DFT results

Crystal & Space group & Case & Functional & Remark & Result \\
\hline
B3GaAs4 & P3m1 & - & DFT (PBEsol) & - & formation energy from the elements 0.1 eV/atom \\
AgCuAl2O4 & P-6m2 & +1% biaxial strain in the (0001) plane, other dimensions held & r²SCAN0 & - & calculated band gap 3.3 eV \\
purple gold (AuAl$_{2}$) & - & - & DFT-LDA & - & DOS within ~0.4 eV of E$_{F}$ 0.333 states/eV per atom \\
Mg$_{3}$Cd$_{2}$HgTe$_{6}$ & P3m1 & - & DFT (PBEsol) & - & bulk elastic modulus 39 GPa \\
WPtAl & P4/nmm & - & DFT (PBEsol) & doubtful & intraband plasma frequency ω$_{p}$ (E ∥ c) 3.476 eV \\
AuIrS$_{2}$ & R$\bar{3}$m & in the unit cell of AgIrS$_{2}$ & hybrid DFT (HSE06) & - & calculated smallest valence-to-conduction band gap at the same k-point 2.365 eV \\
MgHg$_{2}$Zn$_{3}$O$_{6}$ & P3m1 & - & DFT (r2SCAN) & - & formation energy from the elements -1.3 eV/atom \\
Zr$_{2}$Ta$_{2}$Pt & I4/mmm & - & PET-OMAD-S (machine-learned potential) & - & volume 19 Å3/atom \\
AuInS2 & P-4m2 & - & PET-OMat-S (machine-learned potential) & - & min. optical phonon freq. at Γ (imag. as negative) -33.23 cm⁻¹ \\
ZrFe4Pd & F-43m & - & r²SCAN+rVV10 & - & DOS within ~0.2 eV of E$_{F}$ 0.753 states/eV per atom; spin polarisation of the electronic states near the Fermi level -66.95 %; largest local spin magnetic moment μ$_{spin}$ 2.663 Bohr magnetons \\
CoMo$_{3}$ & Immm & - & hybrid DFT (HSE06) & - & calculated band gap 0.0 eV \\
Cs$_{4}$Ca$_{2}$Te$_{3}$S & Cm & +4.5% [001]/[010] shear strain & DFT (PBEsol) & without LO-TO splitting & highest Γ-point phonon frequency 278 cm⁻¹ \\